Simulation summary

Calculations on a Ge dangling bond back-bonded to three Ge atoms near the SiO2/Ge(001) interface (1.1 Å into the Ge from interface 2, total charge 0, reaction: Ge• + H2 → Ge-H + H) with r2SCAN (remark: one path at one site in one model; the end was held apart, and is no minimum; not checked against measurements) yield a reaction energy (final less initial state) of 1.53 eV.
Calculations on a Si dangling bond (backed by three Si) near the interface of Al2O3 on Si(001) (0.9 Å into the Si from interface 1, the upper (001) face of Si against Al2O3, total charge +1, reaction: Si-H + H in a bond of the channel → bare Si + H2) with HSE06 (remark: one path at one site in one model; an end point may not be fully relaxed; the path dips below its start; the path dips below its end; this method missed its lab check) yield a reaction energy (final less initial state) of 0.36 eV.